DFT results

glassy Se-As-In (34 at.% As and 6 at.% In, balance Se) / r²SCAN+rVV10 (remark: a learned potential made the glass; this method failed its lab check; its conductivities tend to be low) / AF thermal conductivity at 600 K: 0.151 W/m·K
glassy boron phosphorus silicon oxide (P/(B+P+Si) = 0.26, Si/(B+P+Si) = 0.21) / r²SCAN+rVV10 (remark: a learned potential made the glass; this method failed its lab check; its conductivities tend to be low) / AF thermal conductivity at 100 K: 0.352 W/m·K / AF thermal conductivity at 150 K: 0.483 W/m·K / AF thermal conductivity at 200 K: 0.584 W/m·K / AF thermal conductivity at 250 K: 0.662 W/m·K / AF thermal conductivity at 400 K: 0.816 W/m·K / AF thermal conductivity at 500 K: 0.880 W/m·K
amorphous La74Al20Zr6 oxide / r²SCAN+rVV10 (remark: a learned potential made the glass; this method failed its lab check; its conductivities tend to be low) / AF thermal conductivity at 100 K: 0.424 W/m·K / AF thermal conductivity at 150 K: 0.560 W/m·K / AF thermal conductivity at 200 K: 0.648 W/m·K / AF thermal conductivity at 250 K: 0.704 W/m·K / AF thermal conductivity at 400 K: 0.786 W/m·K / AF thermal conductivity at 500 K: 0.810 W/m·K
amorphous B58Si42 at 2.279 g/cm³ / r²SCAN+rVV10 (remark: a learned potential made the glass; this method failed its lab check; its conductivities tend to be low) / AF thermal conductivity at 600 K: 0.876 W/m·K
glassy AlSiON (38 at.% Al, 4.2 at.% Si, 42.1 at.% O and 15.6 at.% N) / r²SCAN+rVV10 (remark: a learned potential made the glass; this method failed its lab check; its conductivities tend to be low) / AF thermal conductivity at 100 K: 0.550 W/m·K / AF thermal conductivity at 150 K: 0.885 W/m·K / AF thermal conductivity at 200 K: 1.14 W/m·K / AF thermal conductivity at 250 K: 1.34 W/m·K / AF thermal conductivity at 400 K: 1.66 W/m·K / AF thermal conductivity at 500 K: 1.77 W/m·K
amorphous Si72Ca28 oxynitride with 17% N / r²SCAN+rVV10 (remark: a learned potential made the glass; this method failed its lab check; its conductivities tend to be low) / AF thermal conductivity at 600 K: 1.07 W/m·K
glassy Zn-doped In2O3 (9 cation % Zn) / r²SCAN+rVV10 (remark: a learned potential made the glass; this method failed its lab check; its conductivities tend to be low) / AF thermal conductivity at 100 K: 0.467 W/m·K / AF thermal conductivity at 150 K: 0.616 W/m·K / AF thermal conductivity at 200 K: 0.719 W/m·K / AF thermal conductivity at 250 K: 0.788 W/m·K / AF thermal conductivity at 400 K: 0.891 W/m·K / AF thermal conductivity at 500 K: 0.920 W/m·K
amorphous Zr48Ta42Hf10 oxide / r²SCAN+rVV10 (remark: a learned potential made the glass; this method failed its lab check; its conductivities tend to be low) / AF thermal conductivity at 100 K: 0.421 W/m·K / AF thermal conductivity at 150 K: 0.594 W/m·K / AF thermal conductivity at 200 K: 0.722 W/m·K / AF thermal conductivity at 250 K: 0.816 W/m·K / AF thermal conductivity at 400 K: 0.969 W/m·K / AF thermal conductivity at 500 K: 1.02 W/m·K